First-principles data

Q: What does r²SCAN give for tellurium pentoxide [P2$_{1}$]?
A: The formation energy is -1.00 eV per atom.

Task: estimate the r²SCAN result for the (001) surface of La2RhN3 [Immm] (ending in half a plane of RhN over La).
Answer: tensile surface stress averaged over directions 2.1 N/m

Task: estimate the r²SCAN with HSE06 band edges result for a V$_{\mathrm{B}}$ center in hexaboron monoxide [R$\bar{3}$m] (18h site at (0.16, 0.84, 0.14)).
Answer: zero phonon line (hole capture at charge -1) 1.47 eV, relaxation energy (hole capture at charge -1) 0.31 eV, mean phonon energy (hole capture at charge -1) 94 meV, lower bound on the Huang Rhys factor (hole capture at charge -1) 3.3, classical barrier to nonradiative capture (hole capture at charge -1) 1.07 eV and emission peak if radiative (hole capture at charge -1) 1.16 eV

Q: What does r²SCAN give for the (130) surface of YAlSi [Cmcm] (ending in Si over Y)?
A: The outer atoms move out from slab middle (Si) is 0.01 Å.

Q: What does r²SCAN with HSE06 band edges give for a V$_{\mathrm{O}}$ center in Ga$_{6}$Ca$_{5}$O$_{14}$ [Cmc2$_{1}$] (8b lattice site, (x, y, z) = (0.16, 0.15, 0.91), growth limit where this defect forms most easily) (remark: further charges may be stable)?
A: The formation energy with Fermi level at valence band top (charge +2) is -4.92 eV, the formation energy with Fermi level at valence band top (charge +1) is -1.49 eV and the formation energy with Fermi level at valence band top (charge 0) is 0.42 eV.

Task: estimate the r²SCAN result for a random alloy of Nb1.25Fe0.75O5 [C2/c].
Answer: mixing energy 48.0 meV/atom, interaction parameter 0.717 eV per shared site, net spin moment 0.00 μB/atom, density 5.18 g/cm³ and volume above Vegard's law 0.4 %

Task: estimate the r²SCAN with HSE06 band edges result for a V$_{\mathrm{Ag}}$ center in AlAg$_{2}$BS$_{4}$ [I$\bar{4}$] (Wyckoff position 2c at (0, 0.5, 0.25)).
Answer: transition level above valence band (0/-1) 0.18 eV and transition level below conduction band (0/-1) 3.05 eV

Q: What does r²SCAN give for Ir$_{3}$Si$_{7}$(211) surface [Im$\bar{3}$m] (terminated by 4 Si, with 2 Si beneath)?
A: The work function is 5.08 eV.

Q: What does r²SCAN give for Co$_{3}$Fe(102) surface [P4/mmm] (Co3Fe-terminated, with Co3Fe beneath)?
A: The outer atoms move out from slab middle (Co) is -0.06 Å and the outer atoms move out from slab middle (Fe) is 0.03 Å.

Task: estimate the r²SCAN+rVV10 with HSE06 band edges result for a Se$_{\mathrm{P}}$ center in CdSbP [C2] (in the growth limit that most favours this defect).
Answer: formation energy with Fermi level in mid gap 0.94 eV

Q: What does r²SCAN with HSE06 band edges give for interstitial S in NaBS2 [R-3c]?
A: The unpaired electrons (charge +2) is 0.00, the unpaired electrons (charge +1) is 1, the unpaired electrons (charge 0) is 0.00 and the unpaired electrons (charge -2) is 0.00.

Task: estimate the r²SCAN with HSE06 band edges result for a N$_{\mathrm{O}}$ center in Ti$_{2}$Ba$_{3}$O$_{7}$ [Fmm2] (site multiplicity 16, Wyckoff letter e, coordinates 0.24 0.09 0.27).
Answer: transition level above valence band (0/-1) 1.74 eV and transition level below conduction band (0/-1) 2.13 eV

Task: estimate the HSE06 result for a (010) slab of omeiite (OsAs$_{2}$) (As-terminated, with Os beneath, from the bulk band edges).
Answer: electron affinity 4.61 eV

Task: estimate the r²SCAN+U result for chromium(IV) oxide [Pnma].
Answer: formation energy -2.00 eV per atom
In the lab, CrO2 (P42/mnm) shows a formation enthalpy of -598 kJ/mol (298 K).

Q: What does r²SCAN+rVV10 with HSE06 band edges give for a V$_{\mathrm{Ga}}$ center in Ga$_{2}$GeTe [I$\bar{4}$2d] (in the growth limit that most favours this defect) (remark: further charges may be stable)?
A: The formation energy with Fermi level in mid gap is 1.83 eV.

Q: What does r²SCAN+U give for CrBaF$_{6}$(11$\bar{1}$) surface [C2/m] (terminated by 2 F, with BaCrF$_{2}$ beneath)?
A: The surface energy is 0.26 J/m².

Q: What does r²SCAN+rVV10 give for ordered CdTe$_{0.5}$Se$_{0.5}$(10$\bar{1}$0) surface [P3m1] (CdTe-terminated, with CdSe beneath, from the bulk band edges)?
A: The electron affinity is 4.92 eV.

Task: estimate the r²SCAN with HSE06 band edges result for an O$_{\mathrm{N}}$ center in Ge$_{2}$ON$_{2}$ [Cmc2$_{1}$].
Answer: unpaired electrons (charge +1) 0.00, unpaired electrons (charge 0) 1 and unpaired electrons (charge -1) 0.00

Q: What does r²SCAN give for SnPdPt$_{2}$(001) surface [P4/mmm] (terminated by a half layer of PdSn, with 2 Pt beneath)?
A: The tensile surface stress averaged over directions is 1.5 N/m.

Q: What does HSE06 give for a Fe$_{\mathrm{Cd}}$ center in ordered CdSe$_{0.2}$S$_{0.8}$ [R3m] (Wyckoff position 3a (0, 0, 0))?
A: The transition level above valence band (+1/0) is 0.49 eV and the transition level below conduction band (+1/0) is 1.22 eV.

Task: estimate the r²SCAN result for the (100) surface of B2 PdAl [Pm-3m] (ending in half a plane of Al over Pd).
Answer: outer atoms move out from slab middle (Al) -0.28 Å

Q: What does r²SCAN+rVV10 with HSE06 band edges give for a V$_{\mathrm{P}}$ center in GaSr$_{2}$SiP [P2$_{1}$/m] (remark: further charges may be stable)?
A: The transition level above valence band (+1/0) is 0.43 eV and the transition level below conduction band (+1/0) is 0.01 eV.

Q: What does r²SCAN give for Cu in dilute solid solution in Mn$_{5}$SiB$_{2}$ [I4/mcm] (remark: it replaces Mn)?
A: The heat of solution at saturation is 0.76 eV, the change of volume is 2.8 Å³ per solute atom and the solute moment is 0.1 μB.

Task: estimate the r²SCAN with HSE06 band edges result for an Al$_{\mathrm{Mg}}$ center in ordered Mg$_{0.5}$Cd$_{0.5}$O [R3m].
Answer: transition level above valence band (+1/0) 2.12 eV and transition level below conduction band (+1/0) 0.06 eV

Q: What does r²SCAN+rVV10 with HSE06 band edges give for As on Si's site in SiSe2 [P21/c] (site 4e at 0.36 0.2 0.36)?
A: The transition level above valence band (+1/0) is 1.11 eV, the transition level below conduction band (+1/0) is 2.13 eV, the transition level above valence band (0/-1) is 1.62 eV and the transition level below conduction band (0/-1) is 1.62 eV.

Q: What does r²SCAN give for the (110) surface of In7GaO12 [C2/c] (ending in InO2 over Ga2O2, from the bulk band edges)?
A: The electron affinity is 5.01 eV.

Task: estimate the r²SCAN with HSE06 band edges result for a Cu$_{\mathrm{i}}$ center in CuNdS$_{2}$ [P2$_{1}$/c] (in the growth limit that most favours this defect) (remark: further charges may be stable).
Answer: formation energy with Fermi level at valence band top (charge +1) -0.20 eV and formation energy with Fermi level at valence band top (charge -1) 3.82 eV

Q: What does r²SCAN give for IrSrBa$_{3}$O$_{6}$(10$\bar{1}$1) surface [R$\bar{3}$c] (Ba-terminated, with O beneath, from the bulk band edges)?
A: The electron affinity is 2.74 eV.

Q: What does r²SCAN give for L21 GaMnIr$_{2}$(111) surface (Ga-terminated, with Ir beneath)?
A: The work function is 4.79 eV.

Task: estimate the r²SCAN+rVV10 result for GdYBr6 [C2].
Answer: exfoliation energy 10.0 meV/Å², exfoliation energy 55 meV/atom, layer ionisation energy 7.88 eV and layer electron affinity 4.21 eV

Task: estimate the r²SCAN result for the Ta$_{\mathrm{Hf}}$-Ga$_{\mathrm{Hf}}$ associate in ordered Hf$_{0.5}$Zr$_{0.5}$O$_{2}$ [Pc] (alloy with ordered site occupancy) (remark: the host may rearrange around Ga_Hf–Ta_Hf(+2)).
Answer: transition level above valence band (+2/+1) -0.29 eV

Q: What does r²SCAN+rVV10 give for ordered CdTe$_{0.5}$Se$_{0.25}$S$_{0.25}$(102) surface [I$\bar{4}$2m] (Cd$_{4}$Te$_{2}$SeS-terminated, with Cd$_{4}$Te$_{2}$SeS beneath, from the bulk band edges)?
A: The ionization energy is 5.69 eV.